Relaxed structures from a DFT study of interstitial O near the interface of amorphous HfO2 on amorphous InGaZn4O7

They can include metastable forms and reference structures, such as a clean host or a free molecule. Learned potentials proposed many of the starting structures, and made any amorphous part.

A periodic cell (Ga11Hf40In11O158Zn44, charge +1, net moment 1 μB), relaxed in r2SCAN:
264
Lattice="11 0 0 0 11 0 0 0 26.5684" pbc="T T T"
O 4.415 8.593 0.151
O 10.964 7.1 0.574
O 2.962 6.471 0.682
In 1.499 2.513 0.846
O 6.779 8.954 0.948
O 9.738 9.478 0.901
Zn 7.345 7.094 1.127
Zn 0.168 10.781 1.062
O 6.187 5.521 1.29
O 1.894 9.962 1.428
Zn 5.902 1.797 1.463
O 1.334 4.469 1.492
Zn 2.888 8.36 1.484
O 5.196 10.978 1.516
In 8.006 10.496 1.6
O 10.875 1.571 2.019
Zn 4.451 5.991 1.992
Zn 3.344 0.055 2.142
Zn 10.175 7.916 2.206
O 7.814 1.445 2.27
O 2.641 1.85 2.477
Zn 5.554 9.134 2.543
O 5.398 3.25 2.593
O 8.91 4.124 2.674
Zn 6.936 4.361 2.694
Ga 9.311 2.359 2.764
O 8.427 7.25 2.791
O 4.258 7.784 2.887
Zn 1.477 5.176 3.238
O 3.461 5.413 3.624
O 7.062 9.969 3.595
Zn 0.992 1.837 3.715
O 0.121 6.511 3.657
In 3.735 3.211 3.754
O 10.268 9.176 3.923
O 4.003 10.563 3.995
In 9.047 5.709 4.127
Zn 5.791 0.24 4.394
O 1.72 3.52 4.449
O 9.959 1.876 4.508
Zn 8.222 8.705 4.48
O 7.093 4.88 4.621
Ga 3.622 7.037 4.621
O 2.199 8.355 4.567
Zn 10.149 10.943 4.726
Ga 0.413 7.956 4.779
O 5.031 2.055 5.038
O 1.28 0.302 5.092
Ga 2.748 10.033 5.165
Zn 6.37 3.361 5.472
O 8.279 7.201 5.676
O 5.056 7.383 5.722
Zn 1.051 4.689 5.925
O 10.053 4.963 5.865
Zn 9.563 3.069 6.101
Zn 6.53 6.141 6.093
O 8.897 10.391 6.106
O 2.385 6.101 6.26
O 6.01 10.849 6.391
Ga 1.183 1.356 6.644
O 0.096 7.941 6.584
O 7.769 2.422 6.728
Zn 5.367 8.989 6.746
Zn 4.673 1.309 6.778
Ga 7.694 0.508 6.933
O 0.457 3 6.93
O 5.342 4.498 6.87
O 3.3 9.503 6.883
In 9.467 6.576 7.327
O 2.851 1.141 7.405
Zn 10.202 9.571 7.373
Zn 3.708 5.302 7.479
Zn 1.995 7.669 7.552
O 0.101 0.306 7.713
O 7.621 5.53 7.955
In 6.571 3.66 8.414
O 6.35 8.359 8.355
O 5.223 2.023 8.515
Ga 2.663 10.471 8.467
O 7.711 0.28 8.748
Zn 0.641 3.896 8.722
O 10.689 5.584 8.734
O 3.498 6.911 8.842
O 9.402 8.399 8.761
O 1.469 9.093 8.842
O 2.603 4.165 8.879
Zn 3.306 2.374 9.217
Zn 4.629 8.376 9.448
Ga 0.236 0.939 9.451
Zn 5.75 0.542 9.612
In 6.716 6.474 9.575
O 4.195 10.265 9.598
O 2.041 0.784 9.835
O 10.689 2.614 9.827
In 7.716 9.357 9.809
O 5.335 4.911 10.024
In 10.948 8.955 10.306
Zn 8.255 1.367 10.396
O 7.344 3.134 10.398
In 3.286 5.524 10.445
O 10.116 10.883 10.403
Ga 10.271 5.934 10.463
O 8.412 6.147 10.851
O 6.051 8 10.86
O 4.029 2.139 11.061
O 0.53 7.125 11.084
O 6.891 10.98 11.091
Zn 5.549 3.367 11.368
In 3.335 0.019 11.526
O 8.933 8.897 11.53
Zn 8.391 4.293 11.606
O 10.386 4.572 11.72
Zn 10.762 2.652 11.791
O 1.573 9.822 11.923
O 2.263 4.623 12.07
O 3.686 6.918 12.104
O 9.053 1.621 12.221
Zn 2.045 7.977 12.177
Zn 9.42 10.656 12.276
Zn 2.69 2.685 12.442
Zn 8.246 7.391 12.502
Ga 5.154 7.965 12.55
O 4.693 9.75 12.598
Zn 6.361 10.783 12.942
Zn 0.593 5.456 13.03
O 0.964 1.874 13.052
O 5.109 4.064 13.155
O 6.519 7.072 13.447
O 3.662 0.963 13.466
O 8.133 4.118 13.539
Zn 3.457 5.147 13.609
Zn 1.058 10.877 13.619
O 6.428 1.653 13.674
Ga 8.162 2.265 13.745
O 9.509 6.664 13.813
O 1.339 7.16 13.793
O 10.181 9.994 13.945
Zn 6.429 5.109 14.014
Zn 10.665 8.135 14.257
O 2.931 3.248 14.417
O 7.099 9.659 14.38
O 10.971 4.308 14.611
Zn 4.097 10.317 14.615
Hf 4.755 2.284 14.681
O 4.503 8.261 14.786
O 2.203 9.78 14.85
O 9.145 1.422 15.01
Hf 1.1 2.731 15.119
Hf 9.262 5.254 15.236
O 3.101 5.853 15.409
Hf 2.558 7.809 15.38
Hf 8.722 10.349 15.431
O 0.994 0.724 15.484
Hf 6.509 7.872 15.541
O 7.259 5.91 15.629
O 4.76 0.732 16.024
O 5.178 3.838 16.012
O 0.54 8.189 16.11
O 8.535 8.339 16.077
O 8.223 3.741 16.191
O 7.533 0.533 16.624
O 10.874 2.145 16.72
O 2.076 3.405 16.863
Hf 1.213 10.256 16.918
O 9.787 5.977 17.03
O 5.317 6.555 17.017
O 10.036 10.283 17.022
Hf 8.834 2.095 17.084
Hf 3.512 4.817 17.105
O 5.898 9.105 17.059
O 2.827 8.795 17.193
Hf 6.653 4.701 17.38
Hf 10.101 7.903 17.471
Hf 5.834 0.085 17.686
O 1.746 0.687 18.139
Hf 4.431 7.964 18.18
O 7.34 2.864 18.335
O 10.256 3.613 18.372
O 2.987 6.314 18.404
Hf 0.975 2.482 18.499
O 4.946 4.296 18.508
O 0.327 9.221 18.719
O 7.636 5.853 18.789
O 8.664 8.447 18.852
O 9.822 1.2 18.956
O 4.613 9.933 18.955
O 7.389 0.106 19.107
O 5.136 1.546 19.22
O 0.164 6.651 19.202
O 2.313 3.897 19.329
Hf 9.532 5.188 19.302
Hf 9.225 10.285 19.518
O 5.533 7.415 19.837
Hf 4.189 3.321 20.104
Hf 7.163 2.018 20.242
Hf 1.771 5.728 20.154
O 9.214 1.317 20.299
Hf 7.56 7.586 20.291
O 0.664 2.139 20.541
O 8.564 3.755 20.526
Hf 1.12 8.943 20.503
Hf 4.375 0.017 20.579
O 2.38 10.463 20.635
O 2.659 7.603 20.766
O 10.888 4.747 20.891
O 10.75 10.374 21.044
O 5.916 3.409 21.1
O 8.914 6.432 21.054
O 3.392 1.752 21.189
O 3.621 5.082 21.247
O 8.309 9.477 21.209
O 6.183 0.541 21.442
Hf 10.044 2.892 21.601
Hf 4.67 7.3 21.694
Hf 1.588 0.919 21.856
O 4.69 9.441 21.867
O 10.989 7.935 22.034
O 6.667 7.971 22.18
O 1.429 5.886 22.386
O 7.965 2.398 22.549
O 5.828 5.823 22.626
Hf 10.168 5.963 22.6
Hf 6.543 10.024 22.716
O 10.819 1.242 22.922
O 1.75 3.167 22.916
Hf 6.627 4.006 22.937
Hf 9.952 9.762 22.88
O 1.489 9.7 22.989
Hf 2.959 4.614 23.175
O 10.336 3.972 23.299
O 3.63 7.274 23.412
Hf 1.6 7.674 23.447
O 8.281 5.414 23.53
O 8.316 10.789 23.505
O 4.667 3.448 23.609
O 8.936 8.11 23.714
O 2.4 0.945 23.787
Hf 7.104 7.044 24.093
O 5.76 0.557 24.215
Hf 0.532 2.465 24.518
O 0.027 6.725 24.523
O 6.106 8.871 24.524
Hf 7.812 1.402 24.635
O 10.74 9.694 24.8
Hf 4.098 1.858 24.853
O 7.192 3.454 24.913
O 2.496 5.635 24.883
Zn 9.143 4.083 24.973
Hf 1.847 10.417 25.016
O 9.564 2.055 25.144
O 5.617 6.077 25.248
O 2.182 8.404 25.261
Hf 3.932 7.13 25.512
O 2.423 2.904 25.554
Hf 9.87 8.077 25.686
O 3.689 0.001 25.756
O 0 4.077 25.804
O 8.186 7.028 25.917
O 0.844 0.88 26.056
Hf 5.582 10.153 26.088
Zn 5.927 4.357 26.236
O 7.348 0.308 26.28
O 5.128 2.574 26.387
Hf 1.118 5.634 26.429

A periodic cell (Ga11Hf40In11O158Zn44, charge +1, net moment 1 μB), relaxed in r2SCAN:
264
Lattice="11 0 0 0 11 0 0 0 26.5684" pbc="T T T"
O 4.423 8.607 0.138
O 2.982 6.461 0.632
O -0.001 7.137 0.619
In 1.396 2.549 0.89
O 6.79 8.91 0.936
O 9.729 9.481 0.912
Zn 0.102 10.827 1.034
Zn 7.381 7.06 1.121
O 1.913 10.029 1.098
O 6.17 5.542 1.304
Zn 2.861 8.373 1.401
Zn 5.935 1.762 1.466
O 1.256 4.514 1.479
O 5.216 10.951 1.538
In 7.989 10.436 1.671
O 10.806 1.559 2.038
Zn 4.411 5.989 1.965
Zn 3.335 0.069 2.064
Zn 10.162 7.887 2.23
O 7.777 1.392 2.343
O 5.291 3.263 2.445
O 2.577 1.821 2.476
Zn 5.53 9.073 2.515
O 8.84 4.091 2.69
Zn 6.857 4.337 2.706
Ga 9.255 2.337 2.829
O 8.415 7.23 2.796
O 4.173 7.791 2.85
Zn 1.447 5.177 3.234
O 3.437 5.399 3.604
O 7.013 9.902 3.606
Zn 0.957 1.822 3.738
In 3.703 3.194 3.721
O 0.081 6.484 3.683
O 10.244 9.161 3.926
O 3.927 10.573 3.946
In 8.997 5.686 4.138
Zn 5.734 0.202 4.355
O 1.691 3.514 4.432
O 9.939 1.855 4.543
O 2.153 8.349 4.541
O 7.028 4.865 4.609
Ga 3.574 7.024 4.606
Zn 8.199 8.709 4.554
Ga 0.377 7.933 4.792
Zn 10.136 10.918 4.763
O 5.018 2.054 4.984
O 1.24 0.282 5.091
Ga 2.714 10.019 5.15
Zn 6.354 3.343 5.502
O 8.239 7.166 5.69
O 5.026 7.381 5.679
Zn 1.016 4.682 5.913
O 10.012 4.941 5.872
Zn 9.541 3.05 6.14
Zn 6.484 6.13 6.101
O 8.852 10.334 6.1
O 2.36 6.092 6.234
O 5.972 10.833 6.352
Ga 1.158 1.345 6.643
O 0.064 7.915 6.591
Zn 4.653 1.302 6.737
O 7.745 2.392 6.722
Zn 5.335 8.968 6.739
Ga 7.655 0.473 6.927
O 0.447 2.994 6.924
O 5.324 4.493 6.872
O 3.269 9.481 6.862
In 9.436 6.555 7.346
O 2.834 1.118 7.374
Zn 10.187 9.55 7.399
Zn 3.676 5.286 7.465
Zn 1.958 7.652 7.555
O 0.039 0.314 7.689
O 7.603 5.504 7.978
O 6.326 8.326 8.331
In 6.55 3.645 8.428
O 5.21 2.003 8.476
Ga 2.644 10.451 8.45
O 7.673 0.248 8.738
Zn 0.626 3.876 8.725
O 10.681 5.568 8.736
O 3.457 6.897 8.824
O 9.379 8.371 8.764
O 1.411 9.102 8.813
O 2.59 4.14 8.857
Zn 3.299 2.351 9.187
Ga 0.205 0.919 9.436
Zn 4.615 8.347 9.434
Zn 5.729 0.53 9.603
In 6.721 6.448 9.613
O 4.173 10.242 9.571
O 2.014 0.772 9.805
O 10.638 2.592 9.799
In 7.687 9.329 9.805
O 5.321 4.884 10.016
In 10.934 8.938 10.334
Zn 8.245 1.339 10.442
O 7.346 3.104 10.404
In 3.262 5.51 10.428
O 10.074 10.874 10.387
Ga 10.264 5.906 10.47
O 6.023 7.992 10.841
O 8.412 6.112 10.885
O 4.054 2.086 11.015
O 0.515 7.101 11.095
O 6.88 10.974 11.084
Zn 5.554 3.343 11.356
O 8.921 8.852 11.509
In 3.307 10.979 11.507
Zn 8.387 4.255 11.646
O 10.388 4.543 11.725
Zn 10.715 2.62 11.758
O 1.568 9.777 11.905
O 2.248 4.594 12.033
O 3.69 6.881 12.09
Zn 2.039 7.938 12.207
O 9.052 1.58 12.325
Zn 2.708 2.681 12.345
Zn 9.38 10.613 12.257
Zn 8.314 7.364 12.571
Ga 5.147 7.943 12.562
O 4.692 9.733 12.566
O 0.996 1.795 12.909
Zn 6.361 10.777 12.938
O 5.111 4.005 13.148
Zn 0.463 5.489 13.101
O 3.684 0.928 13.435
O 6.532 7.021 13.399
O 8.143 4.087 13.56
Zn 3.439 5.139 13.554
Zn 1.036 10.82 13.667
O 6.515 1.61 13.769
O 1.366 7.121 13.82
Ga 8.25 2.267 13.914
Zn 6.463 5.082 13.947
O 9.55 6.619 13.913
O 10.197 9.949 13.88
O 7.17 9.573 14.251
O 2.902 3.204 14.353
Zn 10.711 8.1 14.402
Hf 4.766 2.243 14.622
O 10.882 4.251 14.62
Zn 4.045 10.251 14.568
O 4.502 8.217 14.723
Hf 1.067 2.656 14.886
O 2.168 9.701 14.875
O 9.353 1.566 15.226
Hf 9.249 5.211 15.409
O 3.117 5.757 15.379
Hf 8.752 10.308 15.366
O 0.973 0.835 15.55
Hf 2.574 7.718 15.46
Hf 6.522 7.867 15.492
O 7.249 5.905 15.583
O 4.71 0.705 16.003
O 5.069 3.762 16.008
O 8.468 8.358 16.11
O 8.061 3.711 16.238
O 0.648 7.982 16.214
O 7.464 0.503 16.41
O 10.229 10.018 16.649
O 1.76 3.328 16.718
Hf 1.297 10.321 16.873
Hf 3.362 4.592 17.02
O 5.387 6.611 16.997
O 5.867 9.128 16.973
O 9.782 6.061 17.126
O 2.9 8.838 17.214
Hf 8.699 2.015 17.283
Hf 6.544 4.811 17.327
Hf 10.132 8.018 17.54
Hf 5.835 0.082 17.565
O 10.167 3.517 17.942
O 1.959 0.792 18.017
O 2.975 6.237 18.158
Hf 4.462 7.959 18.186
O 10.213 1.085 18.321
Hf 0.899 2.412 18.387
O 4.874 4.258 18.445
O 7.572 3.232 18.604
O 7.593 5.909 18.719
O 0.279 9.607 18.72
O 7.646 0.576 18.813
O 8.716 8.784 18.89
O 4.785 9.918 18.943
O 2.317 3.818 19.117
O 5.193 1.542 19.189
O 0.533 7.202 19.239
Hf 9.157 4.728 19.292
Hf 9.458 10.631 19.57
O 5.654 7.493 19.819
Hf 1.888 5.774 19.914
Hf 4.163 3.252 20.046
Hf 7.674 7.723 20.247
Hf 7.188 2.019 20.34
O 10.992 4.976 20.385
Hf 1.119 8.81 20.357
Hf 4.447 -0.001 20.53
O 1.027 1.847 20.475
O 2.894 7.626 20.481
O 10.934 2.609 20.588
O 2.498 10.309 20.564
O 8.986 6.4 20.78
O 8.959 1.103 20.896
O 8.59 3.671 20.946
O 5.865 3.469 21.08
O 3.543 4.994 21.068
O 10.948 10.383 21.13
O 6.282 0.437 21.339
O 3.433 1.647 21.257
O 8.422 9.52 21.311
Hf 4.693 7.516 21.643
Hf 1.775 0.531 22.018
O 4.758 9.526 21.952
O 10.957 8.001 22.102
Hf 10.334 5.81 22.182
O 6.753 7.978 22.154
O 1.449 5.991 22.252
Hf 9.463 2.345 22.403
O 5.589 5.898 22.587
Hf 6.697 10.045 22.741
O 7.468 2.353 22.789
Hf 6.562 4.195 22.902
Hf 9.907 9.859 22.899
O 0.038 1.112 22.984
O 1.991 3.351 23.123
O 10.474 3.994 23.094
Hf 3.162 4.853 23.078
O 1.781 9.712 23.105
O 8.286 5.551 23.292
O 3.537 7.278 23.327
O 8.367 0.04 23.539
Hf 1.493 7.691 23.529
O 4.741 3.549 23.699
O 2.438 0.994 23.919
O 8.788 8.394 23.89
Hf 7.166 7.095 24.114
O 5.798 0.525 24.217
Hf 0.746 2.533 24.472
O 6.054 8.857 24.504
O 9.483 2.219 24.606
O 10.98 6.709 24.593
Hf 7.533 1.593 24.829
Zn 9.269 4.316 24.84
O 2.492 5.687 24.843
O 10.868 9.623 24.764
Hf 4.112 1.931 24.859
O 7.36 3.751 24.956
O 5.635 6.112 25.214
Hf 1.917 10.412 25.214
O 2.186 8.376 25.338
Hf 3.949 7.165 25.452
O 0.063 4.05 25.741
Hf 9.876 8.099 25.706
O 3.773 0.067 25.81
O 2.577 2.884 25.763
O 8.242 6.92 25.914
O 0.768 0.961 26.032
Hf 5.619 10.139 26.085
O 5.574 2.431 26.192
Zn 6.059 4.429 26.25
O 7.413 0.263 26.333
Hf 1.129 5.686 26.398

A periodic cell (Ga11Hf40In11O158Zn44, charge +2), relaxed in r2SCAN:
264
Lattice="11 0 0 0 11 0 0 0 26.5684" pbc="T T T"
O 4.414 8.575 0.138
O 10.963 7.086 0.57
O 2.956 6.45 0.673
In 1.528 2.488 0.849
O 6.776 8.939 0.95
O 9.741 9.463 0.901
Zn 7.346 7.082 1.131
Zn 0.17 10.768 1.061
O 6.189 5.511 1.294
O 1.896 9.95 1.424
Zn 5.903 1.785 1.481
O 1.329 4.446 1.483
Zn 2.888 8.347 1.48
O 5.205 10.964 1.518
In 8.007 10.48 1.602
O 10.889 1.557 2.013
Zn 4.451 5.979 1.99
Zn 3.351 0.035 2.145
Zn 10.184 7.907 2.207
O 7.824 1.434 2.259
O 2.655 1.832 2.485
O 5.41 3.24 2.611
Zn 5.554 9.124 2.551
O 8.92 4.114 2.664
Zn 6.948 4.351 2.692
Ga 9.321 2.349 2.751
O 8.433 7.24 2.79
O 4.254 7.773 2.879
Zn 1.478 5.16 3.23
O 3.459 5.402 3.62
O 7.065 9.959 3.598
Zn 0.997 1.824 3.716
O 0.128 6.503 3.655
In 3.74 3.202 3.761
O 10.27 9.165 3.925
O 4.011 10.545 4
In 9.061 5.694 4.12
Zn 5.796 0.231 4.399
O 1.723 3.508 4.449
O 9.963 1.868 4.499
Zn 8.223 8.679 4.458
O 7.109 4.869 4.618
Ga 3.621 7.028 4.616
O 2.201 8.347 4.568
Zn 10.147 10.935 4.715
Ga 0.417 7.947 4.781
O 5.034 2.043 5.044
O 1.284 0.293 5.098
Ga 2.75 10.024 5.168
Zn 6.374 3.352 5.46
O 8.288 7.191 5.672
O 5.059 7.375 5.714
Zn 1.06 4.676 5.923
O 10.065 4.953 5.862
Zn 9.57 3.059 6.09
Zn 6.538 6.135 6.076
O 8.91 10.4 6.113
O 2.388 6.094 6.258
O 6.016 10.842 6.4
O 0.104 7.939 6.591
Ga 1.188 1.343 6.65
O 7.775 2.419 6.731
Zn 5.376 8.982 6.728
Zn 4.68 1.302 6.784
Ga 7.699 0.506 6.936
O 0.457 2.984 6.937
O 5.357 4.497 6.865
O 3.295 9.49 6.891
In 9.479 6.564 7.315
O 2.859 1.136 7.413
Zn 10.197 9.567 7.365
Zn 3.72 5.297 7.462
Zn 2.006 7.671 7.549
O 0.133 0.28 7.739
O 7.64 5.521 7.954
O 6.361 8.355 8.344
In 6.594 3.651 8.397
O 5.235 2.024 8.521
Ga 2.666 10.466 8.473
Zn 0.652 3.888 8.719
O 10.698 5.577 8.731
O 7.723 0.279 8.754
O 3.514 6.908 8.837
O 9.404 8.4 8.768
O 2.614 4.162 8.872
O 1.499 9.071 8.885
Zn 3.319 2.372 9.203
Zn 4.635 8.384 9.419
Ga 0.254 0.936 9.467
Zn 5.776 0.536 9.601
In 6.717 6.478 9.552
O 4.214 10.272 9.594
O 2.059 0.786 9.847
In 7.717 9.357 9.809
O 10.725 2.613 9.86
O 5.347 4.916 10.02
In 10.931 8.95 10.294
Zn 8.274 1.366 10.407
O 7.357 3.128 10.394
In 3.3 5.519 10.427
Ga 10.262 5.926 10.45
O 10.135 10.892 10.434
O 8.407 6.152 10.848
O 6.063 8.014 10.845
O 4.026 2.163 11.068
O 0.51 7.122 11.101
O 6.911 10.99 11.105
Zn 5.563 3.378 11.351
In 3.36 0.048 11.517
O 8.936 8.907 11.541
Zn 8.389 4.294 11.593
O 10.382 4.576 11.729
Zn 10.768 2.657 11.819
O 1.612 9.844 11.94
O 2.249 4.658 12.063
O 3.704 6.926 12.11
Zn 2.067 7.992 12.112
O 9.069 1.63 12.25
Zn 9.397 10.657 12.295
Zn 2.696 2.727 12.424
Zn 8.235 7.395 12.486
Ga 5.16 8.012 12.516
O 4.702 9.794 12.598
Zn 0.572 5.559 12.984
Zn 6.377 10.801 12.957
O 0.967 1.869 13.13
O 5.108 4.096 13.133
O 3.638 1.009 13.487
O 8.131 4.138 13.531
O 6.5 7.126 13.453
Zn 3.471 5.23 13.578
Zn 1.044 10.877 13.579
O 6.431 1.679 13.675
Ga 8.166 2.285 13.759
O 9.525 6.688 13.785
O 1.344 7.26 13.761
Zn 6.42 5.146 13.989
O 10.196 10.048 13.985
Zn 10.645 8.17 14.276
O 2.94 3.33 14.389
O 7.13 9.7 14.406
O 10.992 4.371 14.613
Hf 4.772 2.328 14.665
Zn 4.051 10.39 14.651
O 4.466 8.372 14.79
O 2.091 10.007 15.014
O 9.121 1.455 15.056
Hf 1.145 2.854 15.062
Hf 9.232 5.287 15.208
Hf 2.551 7.88 15.344
O 3.075 5.93 15.404
Hf 6.52 7.915 15.54
Hf 8.741 10.338 15.495
O 7.247 5.941 15.604
O 0.668 0.919 15.792
O 4.775 0.793 16.028
O 5.153 3.886 15.982
O 0.54 8.18 16.107
O 8.538 8.335 16.085
O 8.199 3.76 16.164
O 7.559 0.515 16.677
O 10.986 1.907 16.662
O 2.052 3.444 16.845
O 9.764 5.957 17
O 5.307 6.574 16.998
Hf 1.231 10.213 17.037
Hf 8.813 2.136 17.087
Hf 3.497 4.87 17.096
O 5.9 9.124 17.068
O 2.847 8.797 17.175
O 10.034 10.213 17.15
Hf 6.634 4.721 17.35
Hf 10.163 7.849 17.525
Hf 5.819 0.105 17.694
O 1.804 0.709 18.171
O 10.26 3.533 18.172
Hf 4.439 7.975 18.184
O 7.312 2.852 18.297
O 2.987 6.335 18.422
Hf 1.004 2.487 18.527
O 4.934 4.317 18.477
O 0.506 9.111 18.728
O 7.642 5.823 18.76
O 8.712 8.398 18.877
O 9.786 1.187 18.965
O 4.588 9.953 18.955
O 7.341 0.096 19.137
O 0.129 6.554 19.121
O 5.138 1.563 19.223
Hf 9.529 5.105 19.235
O 2.313 3.906 19.317
Hf 9.162 10.274 19.506
O 5.531 7.397 19.832
Hf 4.209 3.353 20.093
Hf 7.157 2.014 20.248
Hf 1.747 5.73 20.157
O 9.194 1.281 20.319
Hf 7.561 7.547 20.294
O 8.597 3.688 20.432
O 0.65 2.14 20.524
Hf 4.388 0.041 20.589
Hf 1.156 9.003 20.587
O 2.389 10.533 20.689
O 10.882 4.709 20.844
O 2.633 7.593 20.799
O 8.904 6.364 21.024
O 10.669 10.325 21.012
O 5.938 3.444 21.08
O 3.422 1.806 21.187
O 3.608 5.078 21.249
O 8.227 9.453 21.192
O 6.176 0.564 21.471
Hf 10.024 2.868 21.608
Hf 4.662 7.276 21.696
O 4.707 9.429 21.838
Hf 1.629 1.009 21.892
O 10.978 7.894 22.024
O 6.659 7.92 22.184
O 1.408 5.841 22.377
O 7.968 2.421 22.519
O 5.791 5.796 22.645
Hf 10.15 5.946 22.584
Hf 6.558 9.986 22.69
O 10.83 1.237 22.921
O 1.737 3.113 22.905
Hf 9.952 9.74 22.888
Hf 6.598 3.995 22.954
O 1.443 9.662 22.964
Hf 2.942 4.578 23.174
O 10.325 3.967 23.284
O 3.625 7.274 23.412
Hf 1.587 7.632 23.446
O 8.262 5.403 23.523
O 8.32 10.794 23.475
O 4.648 3.423 23.607
O 8.924 8.107 23.711
O 2.461 0.893 23.779
Hf 7.092 7.03 24.108
O 5.756 0.559 24.233
Hf 0.496 2.462 24.544
O 0.008 6.71 24.516
O 6.12 8.872 24.509
Hf 7.796 1.376 24.637
O 10.733 9.688 24.803
Hf 4.108 1.833 24.872
O 7.178 3.432 24.916
O 2.472 5.626 24.86
Zn 9.118 4.083 24.967
Hf 1.846 10.398 25.009
O 9.546 2.048 25.143
O 5.61 6.062 25.257
O 2.17 8.39 25.253
O 2.404 2.897 25.536
Hf 3.919 7.111 25.511
Hf 9.867 8.067 25.689
O 10.97 4.08 25.793
O 3.682 10.987 25.782
O 8.184 7.014 25.918
O 0.843 0.868 26.042
Hf 5.582 10.136 26.091
O 7.361 0.28 26.273
Zn 5.923 4.344 26.253
O 5.115 2.569 26.411
Hf 1.108 5.617 26.429
